Calculated properties

Within r²SCAN+rVV10, a gain peak (mostly the antisymmetric C-H stretch of CH3 bonded to N; the higher in wavenumber of 2 such) in the infrared difference spectrum (after less before, reacting groups only, field normal to the surface, 20 cm-1 line width) of the step B-O-H* + Hf(NMe2)4 → B-O-Hf(NMe2)3* + HNMe2 (earlier: BCl3 binds at O-H and loses Cl as HCl, then H2O replaces the grafted group's Cl with OH, releasing HCl (twice)) on α-cristobalite SiO2(101) with 4.9 single silanols per nm² (1.6 nm² cell) (remark: not checked against measurements; the product may have lower forms) is found to have a gain in integrated IR intensity per cell, taken as that of one line of matching height of 30 km/mol.